According to r2SCAN, LiAlO2 (lithium metaaluminate) (space group #186) has a density of 3.41 g/cm³, an energy above competing phases of 20 meV/atom and a cohesive energy of 5.66 eV/atom. Measurements on LiAlO2 (phase not stated) find a density of 2.55 g/cm³.
According to r2SCAN+rVV10, VFe3Ni4 (space group #65) has a density of 8.45 g/cm³, a cohesive energy of 5.03 eV/atom and a states at Fermi level of 0.568 per eV per atom.